Computed values

compound  space group  case  method  result
RhTi2  I4/mmm  -  WC  DOS near E_F (about ±0.2 eV) 0.464 states/eV per atom; ⟨v_F⟩ 4.215 10⁵ m/s
MoS2Se2V  P3m1  external pressure of 1 GPa  HSE12s  maximum local spin moment 1.192 Bohr magnetons
As2K3Na6P  Immm  (010) in-plane biaxial strain of +3%  HSE03  V/N 25.5 A^3/atom
Ba2ScSr  Pmmm  -  TM  ΔE_f 0.31 eV/atom